Computed values

At the ωB97M-V/SMD//B3LYP-D4 level, ethylenediamine-promoted Si–O bond hydrolysis of the SiO2 cluster model Si(OSiH3)F2-OSiH3 in water (microsolvated by 3 extra waters, 1 mol/L etchant, associative route) (remark: this method missed its lab check) shows a Gibbs free energy of activation ΔG‡ at 25 °C for the greatest climb from the reactants or any previously reached minimum of 51.3 kJ mol⁻¹ and a decadic logarithm of the Eyring–Polanyi rate per bond in s⁻¹ at 25 °C with etchant at 1 mol dm⁻³ of 3.8.
At the ωB97M-V/SMD//B3LYP-D4 level, the oxidation of the In–As bond in the InAs cluster model In(OH)2(H2O)-AsH2 by H2O2 in aqueous solution (3 extra explicit H2O, [etchant] = 1 M, multistep oxidation pathway) (remark: this method missed its lab check; B3LYP-D4 and ωB97M-V disagree, so the saddle may be misplaced; probably too high, as this functional overestimates saddles with a long O-O bond; the metal has fewer neighbors than in many solids, so may react far more easily than its film; the metal may hold too few waters; ωB97M-V's barriers on metals are below measured ones) shows a Gibbs free energy of activation ΔG‡ at 25 °C for the greatest climb from the reactants or any previously reached minimum of 125.5 kJ mol⁻¹ and a decadic logarithm of the Eyring–Polanyi rate per bond in s⁻¹ at 25 °C with etchant at 1 mol dm⁻³ of -9.2.
At the ωB97M-V/C-PCM//B3LYP-D4 level, Si–H bond cleavage in Si(OH)2F-H by OH⁻ in aqueous solution (microsolvated by 3 extra waters, 1 mol/L etchant, associative route) (remark: this method missed its lab check) shows a Gibbs free energy of activation ΔG‡ at 25 °C for the greatest climb from the reactants or any previously reached minimum of 46.4 kJ mol⁻¹ and a decadic logarithm of the Eyring–Polanyi rate per bond in s⁻¹ at 25 °C with etchant at 1 mol dm⁻³ of 4.7.
At the ωB97M-V/SMD//B3LYP-D4 level, the aqueous cleavage of the Si-H bond of SiH(SiH3)2-H (a cluster model of silicon) by two HF (3 further explicit waters, etchant at 1 mol/L, its parts already together, associative path) (remark: this method missed its lab check) shows a Gibbs free energy of activation ΔG‡ at 25 °C for the greatest climb from the reactants or any previously reached minimum of 92.5 kJ mol⁻¹ and a log10 of the Eyring rate constant per bond (s⁻¹) at 25 °C and 1 M preassociated etchant of -3.4.
According to r2SCAN-D4/SMD//B3LYP-D4, Si-Si bond cleavage in Si(OH)3-SiH3 (a cluster model of silicon) by HF2⁻ in aqueous solution (associative alternative to the lowest reaction path identified, at 1 M etchant with 3 more explicit waters) (remark: this method missed its lab check) has a Gibbs free energy of activation ΔG‡ at 25 °C for the greatest climb from the reactants or any previously reached minimum of 52.4 kJ mol⁻¹.
At the ωB97M-V/C-PCM//B3LYP-D4 level, OH⁻-mediated Y–O bond cleavage in the Y(OH)2(H2O)-OSi(OH)3 cluster model of yttrium silicate in aqueous solution (explicit solvation by 3 extra waters, 1 molar etchant, hydrolytic mechanism) (remark: this method missed its lab check; the metal has fewer neighbors than in many solids, so may react far more easily than its film; the metal may hold too few waters; ωB97M-V's barriers on metals are below measured ones; forms with a further bridge, which can be much lower, were left out) shows a Gibbs free energy of activation ΔG‡ at 25 °C for the greatest climb from the reactants or any previously reached minimum of 53.0 kJ mol⁻¹ and a decadic logarithm of the Eyring–Polanyi rate per bond in s⁻¹ at 25 °C with etchant at 1 mol dm⁻³ of 3.5.
According to PBE0-D3(BJ)/SMD//B3LYP-D4, the Si-H cleavage reaction between F⁻(aq) and the Si(GeH3)F2-H cluster model of SiGe (associative alternative to the lowest reaction path identified, at 1 M etchant with 3 more explicit waters) (remark: this method missed its lab check; rough, as a constrained structure stands in for a saddle) has a Gibbs free energy of activation ΔG‡ at 25 °C for the greatest climb from the reactants or any previously reached minimum of 80.2 kJ mol⁻¹.
At the ωB97M-V/C-PCM//B3LYP-D4 level, the aqueous cleavage of the B-N bond of B(OH)2-NHBH2 (a cluster model of boron nitride) by OH⁻ (3 further explicit waters, etchant at 1 mol/L, associative path) (remark: this method missed its lab check) shows a Gibbs free energy of activation ΔG‡ at 25 °C for the greatest climb from the reactants or any previously reached minimum of 90.1 kJ mol⁻¹ and a decadic logarithm of the Eyring–Polanyi rate per bond in s⁻¹ at 25 °C with etchant at 1 mol dm⁻³ of -3.0.